With HSE06 hybrid DFT, we obtain for F$_{\mathrm{Se}}$ in ordered CdTe$_{0.25}$Se$_{0.25}$S$_{0.5}$ (space group I$\bar{4}$2m) (remark: further charges may be stable) a transition level above valence band (+1/-1) of 1.50 eV and a transition level below conduction band (+1/-1) of 0.09 eV. Calculations on a (010) slab of Ca$_{2}$PO$_{3}$N (space group Pnma) (outermost layer O, subsurface Ca$_{2}$PON, from the bulk band edges) with HSE06 hybrid DFT yield an electron affinity of 0.56 eV. Calculations on O on P's site in Sr3In2P4 (space group Pnnm) (site 4g at 0.24 0.57 0) with r2SCAN+rVV10 with HSE06 band edges yield a unpaired electrons (charge +1) of 0.00, a unpaired electrons (charge 0) of 1 and a unpaired electrons (charge -1) of 0.00. Calculations on N on Te's site next to N on Te's site in ZnTe (space group F-43m) with HSE06 hybrid DFT (remark: the host may rearrange around N_Te–N_Te(+2)) yield a binding energy (positive if they attract) (Fermi level at the valence band's top) of 2.30 eV.